First-principles data

## amorphous SiO₂ with a methylated surface, used as a model of SiOCH, having 2.8 Si-CH₃ and 1.4 OH per square nanometer, Hf(NO3)4 adsorbed, 1.45 nm² of surface per supercell
transition-state theory on HSE06-D3(BJ)//r2SCAN+rVV10 results
remark: not checked against measurements; one patch of a glass that a learned potential made; the slab may have a lower form
Arrhenius activation energy of molecular desorption (250 °C): 0.86 eV
log10 of the rate constant of molecular desorption in s⁻¹ (150 °C): 9.2
log10 of the rate constant of molecular desorption in s⁻¹ (250 °C): 11.1
log10 of the rate constant of molecular desorption in s⁻¹ (350 °C): 12.4

## clean W(110), tris(dimethylamino)silane adsorbed on a full inhibitor layer of (dimethylamino)trimethylsilane (bound by SiMe3(NMe2) → SiC5H14N* + ½ H2; 2.0 per nm²), less one molecule per cell,, 1.48 nm² of surface per supercell
transition-state theory on r2SCAN+rVV10 results
remark: not checked against measurements; with estimated vibrations
Arrhenius activation energy of molecular desorption (250 °C): 1.35 eV
log10 of the prefactor of molecular desorption in s⁻¹ (250 °C): 21.1
log10 of the rate constant of molecular desorption in s⁻¹ (150 °C): 5.0
log10 of the rate constant of molecular desorption in s⁻¹ (250 °C): 8.1
log10 of the rate constant of molecular desorption in s⁻¹ (350 °C): 10.2

## clean Ru(0001), (cyclopentadienyl)tris(dimethylamido)hafnium adsorbed on a full inhibitor layer of benzaldehyde (bound by benzaldehyde → C7H5O* + ½ H2; 2.5 per nm²), 1.57 nm² of surface per supercell
transition-state theory on optB88-vdW//r2SCAN+rVV10 results
remark: not checked against measurements; with estimated vibrations
Arrhenius activation energy of molecular desorption (250 °C): 1.06 eV
log10 of the rate constant of molecular desorption in s⁻¹ (150 °C): 6.4
log10 of the rate constant of molecular desorption in s⁻¹ (250 °C): 8.9
log10 of the rate constant of molecular desorption in s⁻¹ (350 °C): 10.5

## amorphous Al₂O₃ with 7.2 OH per 100 Å² of surface, bis(dimethylamino)dimethylsilane adsorbed, 1.11 nm² of surface per supercell
transition-state theory on HSE06-D3(BJ)//r2SCAN+rVV10 results
remark: not checked against measurements; one patch of a glass that a learned potential made; the slab has a lower form
Arrhenius activation energy of molecular desorption (250 °C): 1.26 eV
log10 of the rate constant of molecular desorption in s⁻¹ (150 °C): 6.1
log10 of the rate constant of molecular desorption in s⁻¹ (250 °C): 9.0
log10 of the rate constant of molecular desorption in s⁻¹ (350 °C): 10.9
log10 of the rate constant of molecular desorption in s⁻¹ (450 °C): 12.3